First-principles data

r²SCAN gives Fe on Ga's site with added H near the interface of SiO2 on the polar faces of GaN (3.2 Å deep in GaN, interface 1, Ga-face (0001) GaN/SiO$_2$) (remark: one site in one model; its depth differs with its charge; not checked against measurements) a +1/0 CTL relative to the GaN VBM of 0.74 eV.
HSE06 gives the oxygen vacancy with an added sulfur atom near the interface of Al$_2$O$_3$ deposited on GaN(0001) (depth 0.8 Å in a-Al$_2$O$_3$ from interface 1 with the Ga face (0001) of GaN) (remark: one site in one model; a metastable level; this method missed its lab check) a +1/0 CTL relative to the GaN VBM of 0.09 eV.
TASK predicts that an N dangling bond (backed by two Si) with added F near the interface of Si$_3$N$_4$ on the polar faces of GaN (depth 1.8 Å in a-Si$_3$N$_4$ from interface 2 with the N face (000$\bar{1}$) of GaN) (remark: one site in one model; a lower structure may be missing; the passivant doesn't stay bonded at the defect; the defect moves or rebonds away from this site; the same calculation in HSE06 missed its lab check) has a -1/-2 CTL relative to the GaN VBM of 1.37 eV.
r²SCAN predicts that oxygen vacancy near the interface of (0001)-oriented GaN with Al$_2$SiO$_5$ (2.5 Å from interface 2 into the amorphous Al$_2$SiO$_5$, N-polar (000$\bar{1}$) GaN/Al$_2$SiO$_5$ interface, site with 1 Al + 1 Si neighbours) (remark: one site in one model; a metastable level in HSE06; a nearby site is lower; a lower state of another sort isn't counted; not converged with the cell's size; a lower structure may be missing; the same calculation in HSE06 missed its lab check) has a +2/+1 CTL relative to the GaN VBM of 1.71 eV.
r²SCAN predicts that O_i near the HfO$_2$/GaN(0001) interface (interface 1: Ga-polar GaN (0001) vs. amorphous HfO$_2$, site 3.5 Å inside the HfO$_2$, bonded to 3 Hf + 1 O when charged 0, to 4 Hf when charged -2) (remark: one site in one model; a metastable level in HSE06; includes a wider rearrangement of the stack; not converged with the cell's size; the same calculation in HSE06 missed its lab check) has a 0/-1 CTL relative to the GaN VBM of 0.46 eV.
HISS predicts that an N vacancy with added 2 H near the interface of pseudomorphic Al0.25Ga0.75N on GaN(0001) (1.0 Å into the Al0.25Ga0.75N from interface 1, the Ga face, (0001), of GaN against Al0.25Ga0.75N) (remark: one site in one model; the same calculation in HSE06 missed its lab check) has a +3/+1 CTL relative to the GaN VBM of 1.38 eV and a +1/-1 CTL relative to the GaN VBM of 3.85 eV.
TASK gives an N vacancy near the interface of pseudomorphic Al0.5Ga0.5N on GaN(0001) (4.1 Å into the Al0.5Ga0.5N from interface 2, the N face, (000-1), of GaN against Al0.5Ga0.5N, at a site bonded to 2 Al + 2 Ga) (remark: one site in one model; the same calculation in HSE06 missed its lab check) a +1/0 CTL relative to the GaN VBM of 2.69 eV and a 0/-1 CTL relative to the GaN VBM of 3.00 eV.